| formula | space group | theory | remark | energy of mixing from Cu5Zn2Ga and Cu5Al2Ga in the I4/mmm structure [meV/atom] |
|---|---|---|---|---|
| Cu10Al3ZnGa2 | Amm2, orthorhombic | DFT (r2SCAN) | doubtful: it includes the strain energy of another functional's geometry | -4.438 |